crystal; space group; system; theory; remark; result
aq. reaction producing SiH(OH)(GeH3)(SiH3) + SiH4 from H2O + SiH(GeH3)(SiH3)2; -; un-ionized molecules at 1 M in pure water, without explicit solvation; PBE0-D3(BJ)/SMD//B3LYP-D4; checked against only a few measurements; reaction free energy at 25 °C -40.5 kJ/mol
amorphous InGaZnO4 with a low mass density of 4.75 g cm⁻³; -; "O atom (bonded to 1 Ga and 2 Zn; 3.00 Å from the defect) at interstitial H (charge -1; as H on metal; nearest metals Ga at 1.6 Å, In at 2.3 Å, Zn at 2.7 Å, Ga at 3.0 Å and Ga at 3.0 Å)"; HSE06 on r2SCAN geometries; "such values missed their lab check; a learned potential made the glass; usually not the lowest form at this charge; includes a lasting rearrangement of the glass"; ¹⁷O quadrupolar coupling constant C_Q 4.92 MHz
H-passivated Si(110); -; "reaction Si2H6(g) + H* → SiH3* + SiH4(g) (exchange with a surface group; the molecule's Si atom gives one of its own H atoms to the leaving group, and takes the surface's) at a surface Si atom, cell cross-section 1.25 nm² parallel to the surface"; transition-state theory on rev-vdW-DF2//r2SCAN+rVV10; not checked against measurements; "log10 of the rate in s⁻¹ per unoccupied site for gas-phase reactant at 1 Torr crossing the barrier at 400 °C -8.4; log10 of the rate in s⁻¹ per unoccupied site for gas-phase reactant at 1 Torr crossing the barrier at 600 °C -5.7; log10 of the rate in s⁻¹ per unoccupied site for gas-phase reactant at 1 Torr crossing the barrier at 800 °C -3.9; log10 of the rate in s⁻¹ per unoccupied site for gas-phase reactant at 1 Torr crossing the barrier at 1000 °C -2.7; common logarithm of the rate constant in s⁻¹ for the adsorbed reactant to cross the barrier at 400 °C -0.3"
HfO2; P42/nmc; Al on Hf's site; DD-RSH-CAM; this method missed its lab check; "upper limit of the stable charge-state range 1 e; lowest stable defect charge state -1 e"
β-Si3N4; P63/m; C on N's site next to interstitial H, charge 0, Cs symmetry, atom: the defect's H, with 1 C as neighbours; DFT-r2SCAN; -; "ωE (stiffest axis, all other atoms clamped) 2828 cm⁻¹; Einstein wavenumber along the intermediate principal axis (all other atoms fixed) 1120 cm⁻¹; ν̃_E (softest axis, all other atoms fixed) 953 cm⁻¹"
Zr2PdSb3; P-4m2; r2SCAN structure; DFT-HSE06; -; average carrier speed at the Fermi level 6.93 ×10⁵ m/s
HF adsorbate on Ir(111); -; -; rev-vdW-DF2; -; length of the F–H bond in the adsorbed state 0.95 Å
NO-covered Mo/Si-terminated tetragonal MoSi2(110); -; 1.25 nm² of surface per periodic cell; RPBE//rev-vdW-DF2; "not checked against measurements; at best metastable in rev-vdW-DF2; lies above a mixture of thinner and denser layers in rev-vdW-DF2"; average adsorption energy per adsorbate at a coverage of 11.2 nm⁻² (negative if bound) -1.13 eV